With r²SCAN on HSE06 geometries, we obtain for the Al_{Hf}–La_{Hf} center in hafnium zirconate (HfZrO4) [Pc] (polar orthorhombic phase, Hf and Zr in alternate (001) planes, charge -1, spin 1/2, about C1 symmetry, nucleus: La with 8 O at 2.21 to 2.95 Å, part of the defect, 2.6 Å from the atom with the most spin) (remark: this charge is never the stable one) a net spin on the atom (in its Voronoi cell) of 0.009 electrons.

Calculations on the product complex for the gas-phase ligand-exchange reaction Sn(C2H5)Cl3 + Zn(C2H5)2 → Sn(C2H5)2Cl2 + Zn(C2H5)Cl (singlet) with ωB97X-D3(BJ) yield a Sn-Cl distance (bond that the reaction breaks) of 2.99 Å, a Sn-Cl Mayer bond order (bond that the reaction breaks) of 0.22, a Zn-C distance (bond that the reaction breaks) of 3.93 Å, a Zn-C Mayer bond order (bond that the reaction breaks) of 0.00, a Sn-C distance (bond that the reaction forms) of 2.12 Å and a Sn-C Mayer bond order (bond that the reaction forms) of 1.04.

With r²SCAN+rVV10, we obtain for a freestanding (112)-oriented tetragonal ZrO2 (P42/nmc) thin film with a thickness of 8 cation layers (indexed on a 3.6 × 3.6 × 5.2 Å cell, with 1 HF taken up on each face per 37 Å² cell) (remark: not checked against measurements; the bare film is only metastable; it may have no barrier to the lower form; only metastable) an energy change from the bare film (per HF taken up, negative if favorable) of -2.826 eV.

Calculations on an O atom (bonded to 2 In and 1 Ga; 3.78 Å from the defect) at an O vacancy holding two H (charge 0; as two H on metals; the missing O was bonded to 2 In and 2 Zn; nearest metals Zn at 1.8 Å, In at 2.2 Å, In at 2.4 Å, Zn at 2.6 Å and Ga at 3.3 Å) in amorphous In-Ga-Zn oxide (In:Ga:Zn = 1:1:2) with LAK on r²SCAN geometries (remark: such values missed their lab check; a learned potential made the glass; the sign means little, as η is near 1) yield a quadrupole coupling C_Q of ¹⁷O of 3.75 MHz.